Computed values

Si in-diffusion at Al-terminated Al3Ti(110), 1.4 Si atoms/nm², from its most stable site on the surface to that up to 2.15 Å deep | BEEF-vdW + harmonic transition-state theory on rescaled rev-vdW-DF2 geometries and vibrations (remark: not checked against measurements; metastable, as a structure with a displaced host atom lies lower; a lower minimum on the outer side makes the barrier from there higher; the saddle leads to a state with a displaced host atom) | lg(k/s⁻¹) at 200 °C: -5.1 | lg(k/s⁻¹) at 300 °C: -2.0 | lg(k/s⁻¹) at 400 °C: 0.1
amorphous gallium zinc oxide with an atomic Ga:Zn ratio of 1:5, O atom (bonded to 2 Ga and 1 Zn; 1.56 Å from the defect) at an O vacancy (charge +2; the missing O was bonded to 1 Ga and 3 Zn; nearest metals Zn at 2.0 Å, Zn at 2.4 Å, Zn at 2.6 Å, Ga at 2.6 Å and Zn at 3.0 Å) | LAK on r²SCAN geometries (remark: such values missed their lab check; a learned potential made the glass) | ¹⁷O QCC (C_Q): 4.48 MHz
OsAl [Pm-3m], Zn on Os's site, rich limits set by the pure elements or spontaneous vacancies, ignoring other compounds | PBEsol on r²SCAN geometries (remark: not checked against measurements) | defect formation energy of dissolved Zn, Os-rich chemical potentials, bulk Zn reference: 0.33 eV | defect formation energy of dissolved Zn, Al-rich chemical potentials, bulk Zn reference: -0.38 eV
O-vacancy–2H complex near the interface of an orthorhombic Hf0.5Zr0.5O2(100) layer on amorphous SiO2, 5.7 Å into the amorphous SiO2 from interface 1 | hybrid DFT (HSE06) (remark: one site in one model; not checked against measurements) | binding energy (positive if bound) relative to 2 separate atoms of interstitial H 2.8 Å into the amorphous SiO2 (Fermi level at the CBM of orthorhombic Hf0.5Zr0.5O2): -0.04 eV
pristine InP(110), reaction AsH2C(CH3)3(g) → AsHC(CH3)3* + H* (dissociative adsorption; AsHC(CH3)3 goes to the In atom and H to the P atom) at two top atoms that face each other across a trough (bare In and bare P), 1.47 nm² cell | HSE06-D3(BJ)//r²SCAN+rVV10 (remark: its k-points omit Γ, so the gap may be too wide) | calculated energy gap of the unreacted thin slab including surface states: 2.37 eV | highest occupied level of the slab relative to the vacuum level before the reaction: -5.83 eV | pre-reaction slab LUMO (vs. vacuum): -3.46 eV | calculated electronic gap of the thin slab model with its surface states in the TS structure: 2.22 eV | calculated HOMO–LUMO gap of the thin slab with adsorbed reaction products (including surface states): 2.14 eV
gas-phase reaction Ta(allyl)Cl4 → TaCl4 + allyl | a collision-limit estimate on CCSD(T)//PBE0-D3(BJ) (remark: not checked against measurements; the program warned about an electronic state) | log10 k∞ (s⁻¹), upper bound, 200 °C: -1.1
amorphous In-Zn oxide (In:Zn = 5:1), O atom (neighbours In at 2.06 Å (which has 5 O), In at 2.16 Å (5 O), In at 2.32 Å (6 O); 2.36 Å from the defect) at an O vacancy (charge +2; the missing O was bonded to 4 In; nearest metals In at 2.1 Å, In at 2.2 Å, In at 2.4 Å, In at 2.8 Å and In at 3.6 Å), 1 eV broadening, energy scale calibrated to ZnO's measured peak | r²SCAN with a full core hole (remark: not checked against measurements; a learned potential made the glass) | O K-edge absorption intensity at the top of peak 1 of 4 (as a cross section): 0.80 Mb | σ_peak (O K-edge, 2nd of 4 peaks): 0.64 Mb | σ_abs at the 3rd of 4 O K-edge peaks: 0.44 Mb | photoabsorption cross-section σ at O K-edge peak 4 of 4: 0.42 Mb
rutile TiO2 [P4_2/mnm], Pt replacing Ti (Pt_Ti), charge +2, spin 1, about C1 symmetry, nucleus: O with 3 Ti at 1.92 to 1.99 Å, 2.77 Å from the atom with the most spin, mean of 2 alike | r²SCAN on HSE06 geometries (remark: the sign means little, as η is near 1) | ¹⁷O nuclear quadrupole coupling e²Qq/h: 1.11 MHz